According to ωB97M-V//ωB97X-D3(BJ), the gas-phase reaction YOF⁻ → YO⁻ + F (remark: not checked against measurements) has a dissociation energy at 0 K of 5.81 eV.
At the r²SCAN level, Ga_i in a-SiN:H ([H] = 20 at.%) (charge state q = +3, lowest-energy site per supercell, averaged over supercells) (remark: this method missed its lab check; the glass is a bond-switching model; the guest binds to a flaw of the glass in some cells) shows a distance from Ga to its nearest atom of 1.80 Å.
According to r²SCAN, an O atom (bonded to 3 In and 1 Ga; 3.28 Å from the defect) at an O vacancy holding one H (charge -1; as H on metal; the missing O was bonded to 2 In and 1 Ga; nearest metals In at 1.4 Å, In at 1.9 Å, Ga at 2.2 Å, In at 3.4 Å and In at 3.4 Å) in In-Ga-O in the amorphous phase (In:Ga at. ratio 2:1) (remark: not checked against measurements; a learned potential made the glass; metals trap two of the electrons, and in HSE06 such forms are almost never as stable as charge +1; without the cell's charged background, about 0.2 eV higher per unit of positive charge; with the core hole its sign may differ) has an initial-state O 1s binding-energy shift (relative to its element's mean in the defect-free film) of 0.13 eV and an initial-state O 1s binding-energy shift (relative to the same atom without the defect) of -0.11 eV.
According to transition-state theory on r2SCAN+rVV10, the reaction N-H* + Hf(MeCp)2Me2 → N-Hf(MeCp)2Me* + CH4 (Hf(MeCp)2Me2 = dimethylbis(methylcyclopentadienyl)hafnium) at a full inhibitor layer of acetylacetone (enol) (bound by Hacac + NH2* → C5H7O2* + NH3; 3.4 per nm²) on a-Si₃N₄ with 4.3 NH₂/nm² and 4.3 NH/nm² (1.16 nm² slab cell, gas phase at 10 Pa) (remark: not checked against measurements; from a constrained structure, not a true saddle; its edge-sharing tetrahedra may be unusually reactive; one patch of a glass that a learned potential made; the slab has a lower form; with estimated vibrations) has a log10 of the prefactor of the reaction from the adsorbed state in s⁻¹ (250 °C) of 11.3 and a log10 of the rate constant of the reaction from the adsorbed state in s⁻¹ (250 °C) of -70.4.
According to PBE0-D3(BJ) on r2SCAN+rVV10 geometries, one H2 molecule in Si₃₆N₂₂C₂₈H₅₄ model of a-SiCN:H at 39 at% H (at the minimum-energy site of one simulation cell, centre 2.59 Å from the closest atom of the guest-free glass, closest contact H···H = 2.61 Å) (remark: not checked against measurements; the glass is a bond-switching model) has a solution energy (from the free gas, negative if bound) of -0.16 eV.
According to r2SCAN+rVV10, SF6 adsorbed on Si(111), with one CH3 on each top Si atom (coverage 0.87 per nm², intact) (remark: not checked against measurements) has an adsorption energy (negative if bound) of -0.19 eV.
At the r²SCAN level, a Zn atom (neighbours O at 1.90, 1.94 and 2.11 Å; nearest metal Ga at 2.61 Å; 5.11 Å from the defect) at an O vacancy holding one H (charge 0; as H on metal; the missing O was bonded to 1 Ga and 2 Zn; nearest metals Zn at 1.4 Å, Zn at 2.0 Å, Ga at 2.6 Å, Ga at 3.2 Å and Zn at 3.5 Å) in amorphous Ga-Zn oxide (Ga:Zn = 1:2) (remark: a learned potential made the glass; this form is never the stable one in HSE06) shows a net s spin on the atom (in its PAW sphere) of 0.049 electrons, a net p spin on the atom (in its PAW sphere) of 0.057 electrons and a net d spin on the atom (in its PAW sphere) of 0.019 electrons.
According to optB88-vdW//rev-vdW-DF2, the reaction TaCp(CO)2* → Ta(CO)2* + (Cp)* on Al-terminated Al3Ta(110) (remark: the same calculation in rev-vdW-DF2 missed its lab check; a much lower path may exist; DFT didn't follow the whole path) has an activation barrier from the adsorbed reactant of 1.82 eV.
At the rev-vdW-DF2 level, an adlayer of CH3 on Si-terminated HfSi(210) (axes b < c < a) (1.07 nm² cell) shows a work function (0.9 per nm²) of 4.01 eV, a mean Bader charge per adsorbate (0.9 per nm²) of -0.69 e, a work function (1.9 per nm²) of 4.87 eV, a mean Bader charge per adsorbate (1.9 per nm²) of -0.53 e, a work function (3.7 per nm²) of 4.80 eV and a mean Bader charge per adsorbate (3.7 per nm²) of -0.55 e.
According to HSE06 on r2SCAN geometries, an In atom (bonded to 6 O at 2.17 to 2.34 Å) in In-Ga-O in the amorphous phase (In:Ga at. ratio 3:1) (quenched sample no. 2, free of defects) (remark: such values missed their lab check, which had only other elements; a learned potential made the glass) has a quadrupole coupling C_Q of ¹¹⁵In of -70 MHz.
At the r2SCAN-D4//PBE0-D3(BJ) level, the gas-phase reaction AlF3(NMe3) → AlF3 + NMe3 (remark: this method missed its lab check) shows a bond dissociation enthalpy at 298 K of 192.9 kJ/mol.
At the r2SCAN+rVV10 level, the reaction TiCl4 → TiCl3* + Cl* at a full inhibitor layer of aniline (bound by aniline → C6H6N* + ½ H2; 1.9 per nm²) on bare (0001) face of ruthenium (1.57 nm² supercell) (remark: not checked against measurements) shows a transition-state energy (relative to the separated reactants) of -2.76 eV, an activation barrier (from the adsorbed state) of 0.04 eV, a shift of the transition-state energy by the inhibitor (inhibited less uninhibited surface, each at its best site) of 0.57 eV and a reaction energy (from the separated reactants to the adsorbed products) of -2.91 eV.
According to r2SCAN+rVV10//rev-vdW-DF2, CH₃CH(CH₃)NCHCNC(CH₂)CH₃ on Ni-terminated δ-Ni₂Si(100), axes b < a < c (remark: the same calculation in rev-vdW-DF2 missed its lab check) has a formation energy (against CH4(g), NH3(g) and H2(g)) of 8.03 eV.
At the harmonic transition-state theory on optB88-vdW//rev-vdW-DF2 level, the reaction C2* → 2 C* on Co/Si-terminated CoSi(100) precovered with 15.4 Si per nm² (surface cell area 1.17 nm²) (remark: the same calculation in rev-vdW-DF2 missed its lab check on clean surfaces' barriers; the surface itself rearranges; the layer rearranges into a higher form than its reference, and a lower one may exist) shows a log10 of the forward rate constant in s⁻¹ (200 °C) of 1.5, a log10 of the forward rate constant in s⁻¹ (300 °C) of 3.5, a log10 of the forward rate constant in s⁻¹ (400 °C) of 5.0 and a log10 of the backward rate constant in s⁻¹ (300 °C, per site at unit coverages) of -3.1.
At the r2SCAN+rVV10 level, a (001) superlattice of rutile TiO2 and GeO2 (1 and 3 cation planes in turn, stress-free, space group Cmmm) (remark: not checked against measurements) shows a mean bond length of Ti of 1.940 Å, a shortest bond of Ti of 1.933 Å, an effective coordination number of Ti of 6, a largest displacement of Ti from its ideal site of 0.00 Å, a mean bond length of Ge of 1.894 Å and a shortest bond of Ge of 1.881 Å.
According to a collision-limit estimate on PBE0-D3(BJ), the gas-phase reaction AlMe2Cl(thf) → AlMe2Cl + THF (thf: tetrahydrofuran) (remark: not checked against measurements) has a log10 of an upper bound on the high-pressure rate constant in s⁻¹ (200 °C) of 6.9, a log10 of an upper bound on the high-pressure rate constant in s⁻¹ (300 °C) of 9.0 and a log10 of an upper bound on the high-pressure rate constant in s⁻¹ (400 °C) of 10.4.
According to r2SCAN+rVV10, polar orthorhombic (Pca21) ZrO₂ with Ga on 6.25% of the cation sites and compensating vacancies on 1.56% of the O sites ((001) film, +2% biaxial strain, one Zr₃₀Ga₂O₆₃ SQS) (remark: not checked against measurements) has a mean static permittivity (at fixed strain) of 29.8, a static permittivity normal to the film (at fixed strain) of 35.1, a mean optical permittivity of 4.96, a static permittivity along the long axis a (at fixed strain) of 21.6, a static permittivity along b (at fixed strain) of 32.6 and a static permittivity along the polar axis c (at fixed strain) of 35.1.
According to RPBE-D3//r2SCAN+rVV10, HNMe2 adsorbed on hydroxylated rutile SnO2(110), with 4.7 terminal OH and 4.7 bridging OH per nm² (undissociated, 0.78 molecules/nm²) (remark: not checked against measurements; depends on the slab's thickness) has an adsorption energy (negative if bound) of -0.67 eV.
At the r²SCAN level, a Ga atom (bonded to 5 O; 3.75 Å from the defect) at an O vacancy (charge 0; the missing O was bonded to 1 In and 2 Ga; nearest metals In at 1.6 Å, Ga at 1.7 Å, Ga at 2.1 Å, Ga at 3.5 Å and Ga at 3.7 Å) in amorphous In-Ga-Zn oxide (In:Ga:Zn = 1:2:1) (remark: not checked against measurements; a learned potential made the glass; with the core hole its sign may differ) shows an initial-state Ga 1s binding-energy shift (relative to its element's mean in the defect-free film) of -0.27 eV and an initial-state Ga 1s binding-energy shift (relative to the same atom without the defect) of 0.03 eV.
According to GGA-PBEsol, the Ca adatom on Ca/Si-terminated R-3m CaSi2(10-11) (ideal cut, lowest-energy termination) (remark: not checked against measurements; uses lower magnetic states in which it wasn't relaxed; this ideal face wouldn't be stable in equilibrium) has an effective formation energy (against the bulk, stoichiometric crystal at 300 °C) of 0.69 eV.
According to r²SCAN, a Zn atom (bonded to 4 O; 2.51 Å from the defect) at interstitial H (charge -1; as H on metal; nearest metals Ga at 1.6 Å, Zn at 2.5 Å, Ga at 2.7 Å, In at 2.9 Å and In at 3.3 Å) in amorphous phase of In-Ga-Zn-O with 1:4:1 cation stoichiometry (remark: not checked against measurements; a learned potential made the glass; usually not the lowest form at this charge; without the cell's charged background, about 0.2 eV higher per unit of positive charge; with the core hole its sign may differ) has an initial-state Zn 1s binding-energy shift (relative to its element's mean in the defect-free film) of -0.15 eV and an initial-state Zn 1s binding-energy shift (relative to the same atom without the defect) of 0.09 eV.
According to r²SCAN, an O atom (bonded to 1 In and 3 Zn; to 1 In and 4 Zn without the defect; 3.30 Å from the defect) at an O vacancy holding two H (charge +2; as one H on metal and a hydroxyl; the missing O was bonded to 1 In and 3 Zn; nearest metals Zn at 1.9 Å, Zn at 1.9 Å, In at 2.4 Å, Zn at 2.5 Å and Zn at 3.0 Å) in In-Zn-O in the amorphous phase (In:Zn at. ratio 1:3) (remark: such values missed their lab check; a learned potential made the glass) has a quadrupole coupling C_Q of ¹⁷O of 2.15 MHz and a field-gradient asymmetry η of 0.73.
According to r²SCAN, Pb-doped monoclinic Hf₀.₅Zr₀.₅O₂ (P21/c) with Pb on 6.25% of cation sites and charge-compensating vacancies on 3.12% of O sites (zero external stress, random alloy modelled by one Hf₁₅Zr₁₅Pb₂O₆₂ SQS) (remark: not checked against measurements) has a mean optical permittivity of 4.85.
At the transition-state theory on optB88-vdW//r2SCAN+rVV10 (no better than guessing on published processes) level, the initial uptake of (cyclopentadienyl)tris(dimethylamido)hafnium after the inhibitor trichloro(propyl)silane (100 Pa; a layer with a one-molecule gap in each cell wherever it stays) on bare W(110) versus amorphous SiO2 with 4.1 OH per nm² (precursor at 10 Pa) (remark: r2SCAN+rVV10 missed its lab check on sticking probabilities; first steps on ideal surfaces, not a film's selectivity; one patch of a glass that a learned potential made; the slab has a lower form; this approach missed its lab check on selectivity; uptake on W(110) is rough) shows a log10 of the uptake rate on W(110) over that on SiO2 (150 °C) of 0.0 and a log10 of the uptake rate on W(110) over that on SiO2 (250 °C) of 0.0.
According to HSE, Mn on In's site in bixbyite In2O3 (space group Ia-3) (in its lowest form at each charge) (remark: the supercell may bias an open shell's anisotropy; not checked against measurements) has a lowest principal value of the elastic dipole (positive if it expands the crystal) (charge +1, Fermi level at the valence band top) of -12.6 eV, a middle principal value of the elastic dipole (positive if it expands the crystal) (charge +1, Fermi level at the valence band top) of -12.6 eV and a highest principal value of the elastic dipole (positive if it expands the crystal) (charge +1, Fermi level at the valence band top) of -9.0 eV.
According to scalar-relativistic r2SCAN, a free pair of neutral magnesium and yttrium atoms (spin-polarized (unrestricted), lowest state found) has a net number of unpaired spins (2.4 Å apart) of 3, a net number of unpaired spins (2.6 Å apart) of 3 and a net number of unpaired spins (2.8 Å apart) of 3.
According to B3LYP-D4/C-PCM, transition state 1 of the Ge(OH)₂F-SiH₃ + OH⁻ reaction in water (Ge–Si scission, cluster model of SiGe) (3 further explicit waters, etchant at 1 mol/L, associative path; at this point: Ge-O forms and H transfer) has a Ge-Si distance (bond to the leaving group) of 2.383 Å, a magnitude of the imaginary frequency of 869 cm-1, a Ge-O distance (forming bond) of 2.781 Å and an angle between the forming bond and the bond to the leaving group of 73 degrees.
According to r2SCAN+rVV10, the reaction Ru(chd)(CO)3 → C9H7O3Ru* + H* (by C-H scission; Ru(chd)(CO)3 = tricarbonyl(1,3-cyclohexadiene)ruthenium) on bare (111) face of platinum (1.07 nm² supercell) (remark: its electronic state is in doubt) has a C-H distance at the transition state (a bond that the reaction breaks) of 1.65 Å and a lower bound on the transition state's imaginary frequency of 766 cm-1.
At the PBEsol (partly with r2SCAN force constants) + T-matrix and Boltzmann transport level, Ru_C in 3C-carborundum (space group F-43m) (charge state 0, 1×10²⁰ defects per cm³) (remark: the same calculation in r2SCAN missed its lab check; from a small supercell, whose images affect the defect strongly) shows a mean phonon-defect scattering rate from the mass change alone (2 THz) of 0.97 ns⁻¹, a mean phonon-defect scattering rate from the mass change alone (3 THz) of 7.7 ns⁻¹, a mean phonon-defect scattering rate from the mass change alone (4 THz) of 54 ns⁻¹, a mean phonon-defect scattering rate from the mass change alone (6 THz) of 280 ns⁻¹, a mean phonon-defect scattering rate from the mass change alone (8 THz) of 80 ns⁻¹ and a mean phonon-defect scattering rate from the mass change alone (12 THz) of 81 ns⁻¹.
At the ωB97M-V//ωB97X-D3(BJ) level, the gas-phase dissociation TaCl5(NH3)⁺ → TaCl4(NH3)⁺ + Cl (remark: not checked against measurements) shows a dissociation energy at 0 K of 0.67 eV.
At the r2SCAN-D4//ωB97X-D3(BJ) level, Cl⁻ production by DEA to gas-phase SiCl₂(C₂H₄) with SiCl(C₂H₄) as the neutral fragment (remark: not checked against measurements) shows a thermochemical threshold energy at 0 K of 0.96 eV.
According to GGA-PBEsol, a surface Al vacancy on Al-terminated NiAl(210) (CsCl structure) (bulk-terminated, minimum-surface-energy termination) (remark: not checked against measurements) has an effective formation energy (against the bulk, stoichiometric crystal at 300 °C) of 0.50 eV.